Calculated properties

HISS gives a Ga dangling bond (backed by two As and one O) with added H near the interface of Al2O3 on cation-terminated In0.5Ga0.5As(001) (0.4 Å inside In0.5Ga0.5As from interface 1, the cation-terminated top In0.5Ga0.5As (001) surface capped by Al2O3) (remark: one site in one model; a lower structure may be missing; not checked against measurements) a binding energy (positive if bound) relative to a free H atom (charge 0 before and after) of 3.17 eV, a binding energy (positive if bound) relative to a free H atom (Fermi level at the VBM of In0.5Ga0.5As) of 2.16 eV, a binding energy (positive if bound) relative to a free H atom (Fermi level at mid-gap of In0.5Ga0.5As) of 2.58 eV and a binding energy (positive if bound) relative to a free H atom (Fermi level at the CBM of In0.5Ga0.5As) of 3.00 eV. HISS predicts that a dangling bond on a Si atom back-bonded to three Si atoms, with H added, near the interface between HfO2 and Si(001) (interface 1 (HfO2 on the upper Si(001) face), 0.6 Å into the Si) (remark: one site in one model; a nearby site is lower; a lower state of another sort isn't counted; a lower structure may be missing; the same calculation in HSE06 missed its lab check) has a binding energy (positive if bound) relative to a free H atom (Fermi level at the VBM of Si) of 3.19 eV. HISS gives an O vacancy with added H near the interface of amorphous Al2O3 on amorphous InGa3Zn2O8 (4.9 Å into the amorphous InGa3Zn2O8 from interface 1) (remark: one site in one model; not checked against measurements) a binding energy (positive if bound) relative to a free H atom (charge +1 before and after) of 3.03 eV and a binding energy (positive if bound) relative to a free H atom (Fermi level at the CBM of amorphous InGa3Zn2O8) of 2.53 eV. HSE06 hybrid DFT gives near-interface Sn_In plus H in an a-HfO2/a-In2O3 stack (at a depth of 0.3 Å in amorphous In2O3 from interface 1) (remark: one site in one model; not checked against measurements) a binding energy (positive if bound) relative to a free H atom (charge +1 before and after) of 1.63 eV. HISS predicts that a Si dangling bond (backed by three N) with added H near the interface of SiO2 on Si3N4 (model 2) (at a depth of 2.4 Å in amorphous Si3N4 from interface 2) (remark: one site in one model; a lower structure may be missing; not checked against measurements) has a binding energy (positive if bound) relative to a free H atom (charge 0 before and after) of 4.14 eV, a binding energy (positive if bound) relative to a free H atom (Fermi level at the VBM of amorphous Si3N4) of 2.61 eV, a binding energy (positive if bound) relative to a free H atom (Fermi level at mid-gap of amorphous Si3N4) of 4.14 eV and a binding energy (positive if bound) relative to a free H atom (Fermi level at the CBM of amorphous Si3N4) of 2.04 eV. HSE06 hybrid DFT predicts that a Si dangling bond (backed by two O and one Si) with added H near the interface of SiO2 on Si(110) (at a depth of 1.4 Å in amorphous SiO2 from interface 1) (remark: one site in one model; a lower structure may be missing; this method missed its lab check) has a binding energy (positive if bound) relative to a free H atom (charge 0 before and after) of 3.81 eV, a binding energy (positive if bound) relative to a free H atom (Fermi level at the VBM of Si) of 3.19 eV, a binding energy (positive if bound) relative to a free H atom (Fermi level at mid-gap of Si) of 3.76 eV and a binding energy (positive if bound) relative to a free H atom (Fermi level at the CBM of Si) of 3.81 eV. HSE06 hybrid DFT predicts that H-decorated O vacancy near the interface of amorphous SiO2 on amorphous InGaZnO4 (interface model 2) (at a depth of 2.3 Å in amorphous InGaZnO4 from interface 1) (remark: one site in one model; the defect moves or rebonds away from this site; an unsure charge correction; a lower structure may be missing; the passivant doesn't stay bonded at the defect; a nearby site is lower; a lower state of another sort isn't counted; includes a wider rearrangement of the stack; not checked against measurements) has a binding energy (positive if bound) relative to a free H atom (Fermi level at the VBM of amorphous InGaZnO4) of 5.15 eV, a binding energy (positive if bound) relative to a free H atom (Fermi level at mid-gap of amorphous InGaZnO4) of 3.84 eV and a binding energy (positive if bound) relative to a free H atom (Fermi level at the CBM of amorphous InGaZnO4) of 2.53 eV. HISS predicts that oxygen-vacancy–hydrogen complex near the interface of an amorphous Al2O3 film on amorphous InGaZnO4 (at a depth of 1.6 Å in amorphous InGaZnO4 from interface 2) (remark: one site in one model; not checked against measurements) has a binding energy (positive if bound) relative to a free H atom (Fermi level at the CBM of amorphous InGaZnO4) of 2.56 eV.